Simulation summary

Compound; Case; Theory; sum of atomic spin populations over the first reactant
transition state of the gas-phase abstraction Ti(N(CH3)2)2Cl2 + SiCl3 → Ti(N(CH3)2)2Cl + SiCl4; doublet-state reaction; ωB97X-D3(BJ); 0.77